DFT results

We ran rev-vdW-DF2 on the elementary step *TiI4 → *TiI3 + *I on Si-terminated C54-TiSi2(111) in the presence of 3.7 preadsorbed N(CH3)2 per nm² (1.36 nm² cell) (remark: the surface itself rearranges; the layer rearranges into a higher form than its reference, and a lower one may exist) and found that its transition-state Ti–I bond length for the bond being broken is 3.56 Å, its magnitude of the TS imaginary frequency with the slab atoms held fixed is 25 cm^-1, its q_Bader(ads) at the TS is -0.54 e and its ZPVE correction to the forward barrier height is -0.01 eV.